Calculated properties

cubic Gd<sub>3</sub>Bi<sub>5</sub>O<sub>12</sub> (No. 217) | r²SCAN (remark: the magnetic order is undecided) | magnetic moment 0.35 μB per atom
orthorhombic Nd<sub>2</sub>Ni<sub>2</sub>In (No. 65), (0 1 0) facet | r²SCAN (remark: on the Nd side of (010), next to Nd and Ni) | barrier to splitting adsorbed N2 in r2SCAN 1.18 eV | transition-state energy for splitting N2 in r2SCAN -0.13 eV | energy of N2's fragments side by side in r2SCAN -1.93 eV
triclinic Ba<sub>23</sub>PbMo<sub>8</sub>O<sub>48</sub> (No. 1) | r2SCANh | calculated least direct gap 3.04 eV | calculated band gap with spin-orbit coupling 2.98 eV | energy above competing phases 23 meV/atom
Heusler Cu<sub>2</sub>HfAl | r²SCAN | bulk modulus 149 GPa
monoclinic CsSc<sub>3</sub>Ta<sub>2</sub>W<sub>2</sub>O<sub>16</sub> (No. 15) | HSE | calculated band gap 4.94 eV
tetragonal UCoC (No. 131) | r²SCAN | largest atomic moment 1.81 μB | magnetisation 0.28 T | size of the spin polarisation at Fermi level 75 % | lead of parallel spins over the best other order -56 meV per magnetic atom
Hf4Ge2N3 (P-3m1) | r²SCAN | formation energy -1.28 eV per atom
hexagonal Mo<sub>2</sub>Ni<sub>3</sub>Si (No. 194) | r²SCAN | shear modulus 141 GPa | Young's modulus 359 GPa
Na2SrGeSb2(PO4)6 (C2/c) | GGA-PBEsol | calculated least direct gap 3.28 eV
tetragonal SrB<sub>2</sub>C<sub>2</sub> (No. 140), (1 0 1) facet | r²SCAN | ionization energy 3.67 eV
trigonal V<sub>3</sub>GaSi<sub>5</sub> (No. 152), (30-31) facet | r²SCAN | surface energy 1.99 J/m²
Sr2BN2Br (R-3m) | r²SCAN | shear modulus 17 GPa | Young's modulus 47 GPa